DFT results

TiPtO4 in Cmmm, orthorhombic by r2SCAN+U -> mean linear thermal expansion at 300 K in the full quasi-harmonic approximation by r2SCAN+U 4.9 10⁻⁶/K, share of the positive part of the expansion at 300 K that modes with a negative Grüneisen parameter cancel, by r2SCAN+U 4 %, ratio of the lattice thermal conductivity to the linear expansion at 300 K in r2SCAN+U 6.15 MW/m
VLi2O3 in C2/m, monoclinic by r2SCAN+U -> mean linear thermal expansion at 300 K in the full quasi-harmonic approximation by r2SCAN+U 20.7 10⁻⁶/K, share of the positive part of the expansion at 300 K that modes with a negative Grüneisen parameter cancel, by r2SCAN+U 0.00 %, mismatch between 17 × 10⁻⁶/K and the mean linear thermal expansion at 300 K by r2SCAN+U 1.7 10⁻⁶/K
MgMnO2 in R-3m by r2SCAN+U -> mean linear thermal expansion at 300 K in the full quasi-harmonic approximation by r2SCAN+U 12.1 10⁻⁶/K, share of the positive part of the expansion at 300 K that modes with a negative Grüneisen parameter cancel, by r2SCAN+U 0.00 %
cubic Cu2O4Se by r2SCAN+U -> mean linear thermal expansion at 300 K in the full quasi-harmonic approximation by r2SCAN+U 8.6 10⁻⁶/K, share of the positive part of the expansion at 300 K that modes with a negative Grüneisen parameter cancel, by r2SCAN+U 3 %
orthorhombic perovskite MnCaO3 by r2SCAN+U -> mean linear thermal expansion at 300 K in the full quasi-harmonic approximation by r2SCAN+U 8.7 10⁻⁶/K, share of the positive part of the expansion at 300 K that modes with a negative Grüneisen parameter cancel, by r2SCAN+U 0.00 %; vs experimental value: linear thermal expansion coefficient = 13.6 10⁻⁶/K (orthorhombic perovskite, powder, 298 to 973 K, in air, average from cube root of cell volume, high-temperature XRD)
delafossite CuScO2 in R-3m by r2SCAN+U -> mean linear thermal expansion at 300 K in the full quasi-harmonic approximation by r2SCAN+U 4.1 10⁻⁶/K, share of the positive part of the expansion at 300 K that modes with a negative Grüneisen parameter cancel, by r2SCAN+U 31 %, lowest thermal expansion in any direction at 300 K by r2SCAN+U 0.1 10⁻⁶/K, highest thermal expansion in any direction at 300 K by r2SCAN+U 5.9 10⁻⁶/K